Calculations on the point defect N_O in monoclinic gallium sesquioxide (on the O site with 3 Ga neighbours at a mean 1.87 Å, net spin 1 μB at charge +2 and 0 μB at charge +1, in a metastable form at charge +2) with DD-r2SCAN + one-dimensional multiphonon theory with HSE06 coupling (remark: the host also self-traps holes; from an extrapolated curve; the repulsion is overstated; such values missed their lab check badly, and real capture can be far faster) yield a hole capture cross section by direct multiphonon emission at 300 K for the defect in charge state +1 of 7.9e-20 cm².
With r2SCAN + one-dimensional multiphonon theory with HSE06 coupling, we obtain for the point defect N_Ga in gallium mononitride (net spin 1 μB at charge -1 and 2 μB at charge -2) (remark: the spin is unsure; such values missed their lab check badly, and real capture can be far faster) an electron capture cross section by direct multiphonon emission at 300 K for the defect in charge state -1 of 9.5e-20 cm².
With HISS + one-dimensional multiphonon theory with HSE06 coupling, we obtain for Fe on Si's site in alpha-quartz SiO2 (P3221) (net spin 4 μB at charge 0 and 5 μB at charge -1, in a metastable form at charge -1) (remark: from an extrapolated curve; other routes probably dominate; depends on where the coupling is taken; such values missed their lab check badly, and real capture can be far faster) a hole capture cross section by direct multiphonon emission at 300 K for the defect in charge state -1 of 1.4e-21 cm².
Calculations on interstitial Fe in diamond cubic Si (Fd-3m) (net spin 3 μB at charge +1 and 2 μB at charge 0) with HSE06 + one-dimensional multiphonon theory (remark: this level is far from its measurements; other routes probably dominate; such values missed their lab check badly, and real capture can be far faster) yield an electron capture cross section by direct multiphonon emission at 300 K for the defect in charge state +1 of 1.1e-16 cm², an electron capture cross section by direct multiphonon emission at 150 K for the defect in charge state +1 of 2.6e-17 cm², an electron capture cross section by direct multiphonon emission at 450 K for the defect in charge state +1 of 3.3e-16 cm², a C_n (300 K, direct multiphonon capture, defect charge q = +1 before capture) of 2.4e-09 cm³/s and a thermal activation energy of σ_n near 300 K, electron capture at q = +1 of 0.07 eV.
With HSE06 + one-dimensional multiphonon theory, we obtain for Ge on Si's site next to a vacancy of N in β-Si3N4 (P63/m) (on the N site with 3 Si neighbours at a mean 1.73 Å, net spin 0 μB at charge +1 and 1 μB at charge 0, in a metastable form at charge +1) (remark: such values missed their lab check badly, and real capture can be far faster) a hole capture cross section by direct multiphonon emission at 300 K for the defect in charge state 0 of 1.4e-20 cm², a hole capture cross section by direct multiphonon emission at 150 K for the defect in charge state 0 of 6.2e-21 cm², a hole capture cross section by direct multiphonon emission at 450 K for the defect in charge state 0 of 4.6e-20 cm², a hole capture coefficient C_p at 300 K by direct multiphonon capture, initial charge state 0 of 1.7e-13 cm³/s and a local Arrhenius activation energy of the cross-section for capturing a hole at charge 0, near 300 K of 0.06 eV.
With HSE06 + one-dimensional multiphonon theory, we obtain for the point defect Pd_Al in alpha-aluminum(III) oxide (R-3c) (net spin 2 μB at charge -1 and 1 μB at charge -2) (remark: from an extrapolated curve; such values missed their lab check badly, and real capture can be far faster) an electron capture cross section by direct multiphonon emission at 300 K for the defect in charge state -1 of 2.6e-19 cm², an electron capture cross section by direct multiphonon emission at 150 K for the defect in charge state -1 of 4.2e-20 cm², an electron capture cross section by direct multiphonon emission at 450 K for the defect in charge state -1 of 7.7e-19 cm², a C_n (300 K, direct multiphonon capture, defect charge q = -1 before capture) of 4.9e-12 cm³/s and a thermal activation energy of σ_n near 300 K, electron capture at q = -1 of 0.07 eV.
With DD-r2SCAN + one-dimensional multiphonon theory with HSE06 coupling, we obtain for the point defect Rh_Hf in m-hafnium(IV) oxide (net spin 1 μB at charge 0 and 0 μB at charge -1) (remark: the host also self-traps holes; from an extrapolated curve; other routes probably dominate; such values missed their lab check badly, and real capture can be far faster) a hole capture cross section by direct multiphonon emission at 300 K for the defect in charge state -1 of 6e-20 cm².
Calculations on the V_Si–F_C pair in 4H-carborundum (P63mc) (on the hexagonal site of Si and the quasi-cubic site of C, net spin 1 μB at charge -2 and 0 μB at charge -3, in a metastable form at charge -3) with r2SCAN + one-dimensional multiphonon theory with HSE06 coupling (remark: such values missed their lab check badly, and real capture can be far faster) yield an electron capture cross section by direct multiphonon emission at 300 K for the defect in charge state -2 of 2.3e-21 cm².
Calculations on the V_O–Mg_Zn pair in indium gallium zinc oxide (P2/m) (with its cations ordered, on the O site with 3 In + 1 Zn neighbours at a mean 2.12 Å, net spin 1 μB at charge +1 and 0 μB at charge 0, in a metastable form at charge 0) with DD-r2SCAN + one-dimensional multiphonon theory with HSE06 coupling (remark: one charge is never the lowest (negative U); the pair isn't bound at some charges; near or past the s-wave limit, so it only shows fast capture; such values missed their lab check badly, and real capture can be far faster) yield an electron capture cross section by direct multiphonon emission at 300 K for the defect in charge state +1 of 3.8e-12 cm².
Calculations on interstitial F in zinc-blende SiGe (F-43m) (an ordered alloy, net spin 0 μB at charge +1 and 1 μB at charge 0) with DD-r2SCAN + one-dimensional multiphonon theory with HSE06 coupling (remark: the same atoms are lower as another defect; one charge is never the lowest (negative U); such values missed their lab check badly, and real capture can be far faster) yield a hole capture cross section by direct multiphonon emission at 300 K for the defect in charge state 0 of 1.3e-17 cm².
With DD-r2SCAN + one-dimensional multiphonon theory with HSE06 coupling, we obtain for Ni on Ge's site in diamond-cubic Ge (Fd-3m) (net spin 1 μB at charge -1 and 2 μB at charge -2) (remark: the spin is unsure; from an extrapolated curve; other routes probably dominate; such values missed their lab check badly, and real capture can be far faster) a hole capture cross section by direct multiphonon emission at 300 K for the defect in charge state -2 of 6.4e-21 cm².
With r2SCAN + one-dimensional multiphonon theory with HSE06 coupling, we obtain for the point defect Ni_C in carbon (Fd-3m) (net spin 1 μB at charge +1 and 2 μB at charge 0) (remark: the spin is unsure; the carrier changes its orbital on the way; from an extrapolated curve; other routes probably dominate; such values missed their lab check badly, and real capture can be far faster) a hole capture cross section by direct multiphonon emission at 300 K for the defect in charge state 0 of 4e-23 cm².